Simulation summary

Within MVS, a (001) film of BaCaSn (about 10 Å thick, with Mg for the outermost Ba) is found to have an E_vac − E_CBM of 2.75 eV.
Within DFT (PBEsol), La2AgAs2O in C2/m is found to have a ΔH_f of -1.71 eV/atom.
Within DFT (LDA), a Pb_Al center (site 6 of 7) in InAl7P2As6 in Pm (1 of 14 replaced) (remark: doubtful: it includes the strain energy of another functional's geometry) is found to have a ΔE_sub of 2.04 eV.
Within vdW-DF3-opt1, the (100) surface of Ag2SnS2Se in Cmc21 (6.1 Å film) is found to have an E_vac − E_CBM of 4.33 eV.